First-principles data

Q: What does WC give for Bi substituting for Ti (site 1 of 2) in HfWTi2O8 in Pmm2 (1 in 4) (remark: doubtful: the average over energy may be far from the value at the Fermi level itself, and can even change the other way)?
A: The electronic density of states near the Fermi level (within about 0.4 eV) is 0.191 states/eV per atom.

Q: What does PBEsol give for substitutional S on the C site (next to 6 Zr) in C₄NbZr₃ in R-3m (1 in every 16 substituted)?
A: The electronic density of states near the Fermi level (within about 0.4 eV) is 0.248 states/eV per atom.

Q: What does LDA give for neutral Sc on the Mg site in B₄MgSc in Pmmm (cell size N_atoms = 24)?
A: The electronic density of states near the Fermi level (within about 0.4 eV) is 0.233 states/eV per atom.

Q: What does PBEsol give for substitutional Cd on the In site (next to 2 N) in In₄NSb₃ in P-4m2 (6.25% Cd-doped)?
A: The electronic density of states near the Fermi level (within about 0.4 eV) is 0.234 states/eV per atom.

Q: What does PW91 give for a hexagonal close-packed Al(10-10) slab (thickness t = 4.9 Å)?
A: The electronic density of states near the Fermi level (within about 0.4 eV) is 0.487 states/eV per atom.

Q: What does PBE give for neutral Sn on the Ti site (site 2 of 3) in N₆SnTi₅ in C2/m (cell size N_atoms = 24)?
A: The electronic density of states near the Fermi level (within about 0.4 eV) is 0.462 states/eV per atom.

Q: What does PBEsol give for neutral H at an interstitial site in AlTc₂ in I4/mmm (cell size N_atoms = 27)?
A: The electronic density of states near the Fermi level (within about 0.4 eV) is 0.456 states/eV per atom.

Q: What does RPBE give for substitutional Bi on the W site (next to 2 Ta and 6 W) in MoTa₂W₃ in Cmm2 (8.33% Bi-doped)?
A: The electronic density of states near the Fermi level (within about 0.4 eV) is 0.616 states/eV per atom.